Simulation summary

Task: estimate the DFT-HSE06 result for KScS2 (P-3m1).
Answer: computed min. direct gap 3.419 eV, reciprocal of the direction-averaged inverse hole effective mass 0.496 m_e, GH 31.07 GPa, Hill-averaged Young's modulus 77.66 GPa, C11 102.6 GPa and C12 32.73 GPa